First-principles data

amorphous Ga₂O₃, Ga atom (bonded to 5 O; 3.49 Å from the defect) at interstitial H (charge +1; as a hydroxyl; nearest metals Ga at 2.5 Å, Ga at 2.5 Å, Ga at 2.7 Å, Ga at 2.9 Å and Ga at 3.1 Å) by LAK on r2SCAN geometries (remark: such values missed their lab check; a learned potential made the glass; the sign means little, as η is near 1) → ⁷¹Ga quadrupole coupling constant (C_Q) 19.4 MHz
non-crystalline In–Ga–Zn oxide with [In]:[Ga]:[Zn] = 1:2:1, Ga atom (bonded to 4 O at 1.81 to 1.94 Å), defect-free quenched configuration #5 by LAK on r2SCAN geometries (remark: such values missed their lab check; a learned potential made the glass) → ⁷¹Ga quadrupole coupling constant (C_Q) 24.6 MHz
a-InGaO (In:Ga = 1:2), Ga atom (bonded to 4 O; 3.34 Å from the defect) at an O vacancy holding one H (charge +1; as H on metal; the missing O was bonded to 2 Ga; nearest metals Ga at 1.8 Å, Ga at 2.0 Å, Ga at 2.7 Å, In at 3.3 Å and In at 3.6 Å) by HSE06 on r2SCAN geometries (remark: such values missed their lab check; a learned potential made the glass) → ⁷¹Ga quadrupole coupling constant (C_Q) -15.5 MHz
non-crystalline In–Ga–Zn oxide with [In]:[Ga]:[Zn] = 4:1:1, Ga atom (bonded to 4 O at 1.79 to 1.89 Å), defect-free quenched configuration #6 by r2SCAN with semicore states (remark: such values missed their lab check; a learned potential made the glass) → ⁷¹Ga quadrupole coupling constant (C_Q) 22.8 MHz